Computed values

4H-silicon carbide, indium on the silicon site, 4H polytype, Si(h) site, q = -1, no phonon-carrier scattering, defect concentration 1×10²⁰ cm⁻³, directionally averaged
functional: PBEsol (partly with r2SCAN force constants) + T-matrix and Boltzmann transport
remark: the same calculation in r2SCAN missed its lab check on dopants that give free carriers; the defect's scattering is probably a little low; from a small supercell, whose images affect the defect strongly
lattice thermal conductivity κL at 300 K including only the force-constant perturbation of the defect: 316 W/m-K